Simulation summary

r²SCAN run on GaN, Si_Ga-F_i associate, charge 0, Cs symmetry, local vibrational mode: the 8th highest of 10 found about its light atoms, in a phonon gap (remark: further local modes may be missing) finished: fractional contribution of the defect's silicon atom to the kinetic energy of the mode = 0.33, fractional contribution to the mode's kinetic energy from the larger contributor of 2 nitrogen atoms 1.83 Å from the defect's silicon = 0.14, fraction of the mode's kinetic energy on an N atom 1.83 Å from the defect's Si (smaller fraction of 2 such atoms) = 0.13, fractional contribution to the kinetic energy of the mode from one nitrogen atom located 1.84 Å from the defect silicon = 0.09, fractional contribution to the kinetic energy of the mode from one nitrogen atom located 1.85 Å from the defect silicon = 0.07, fractional contribution of the defect's fluorine atom to the kinetic energy of the mode = 0.03